N vacancy near the Si$_3$N$_4$/polar-Al$_{0.25}$Ga$_{0.75}$N interfaces, 1.2 Å into the amorphous Si3N4 from interface 1, the metal face, (0001), of Al0.25Ga0.75N against Si3N4, at a site bonded to 1 Ga + 2 Si
functional: HSE
remark: one site in one model; this method missed its lab check
defect effective U parameter centered on charge state +2: -0.63 eV
defect effective U parameter centered on charge state +1: 2.21 eV
defect effective U parameter centered on charge state 0: 0.22 eV